First-principles data

With PBE, we obtain for tetragonal ZnBi2S4 [I-42d, #122] (remark: doubtful) an electron effective mass of 0.39 m_e. Calculations on the (11-20) surface of CdZn2Te3 [P3m1] (6.5 Å film) with PBE0@PBE yield an electron affinity of 3.16 eV. Calculations on WVS3Se [P3m1] with LDA yield a density of states within about 0.4 eV of the Fermi level of 0.399 states/eV per atom, a spin polarisation near the Fermi level of -10.02 % and a largest spin moment on one atom of 0.370 μB. Calculations on chlorine substituting for selenium (Cl_Se) (site 4 of 4) in monoclinic MoW3S4Se4 [Cm, #8] (doped with 25% chlorine) with PBE+D3(BJ) yield a lattice constant a of 25.75 Å, a lattice constant b of 3.191 Å, a lattice constant c of 5.513 Å, a mean distance from the doped site to its 3 nearest neighbours of 2.544 Å and a change in volume per atom of -1.039 %. Calculations on a free-standing 2D crystal of hexagonal VPBr [P63mc, #186] (thickness of 4 layers) with r²SCAN+rVV10 yield a calculated band gap of 0.00 eV. With PBE, we obtain for lead substituting for indium (Pb_In) (next to 3 As and 1 P) in monoclinic In5P2As3 [Cm, #8] (site fraction 1/15) a substitution energy of 1.15 eV. With r²SCAN, we obtain for bismuth substituting for selenium (Bi_Se) (site 2 of 3) in monoclinic Cr2ZnO2Se2 [Cm, #8] (site fraction 1/8) (remark: doubtful: it includes the strain energy of another functional's geometry) a substitution energy of 2.68 eV. With PET-MAD-S 1.6 (machine-learned potential), we obtain for monoclinic TaNb4C2N3 [Pm, #6] a bulk modulus of 262 GPa.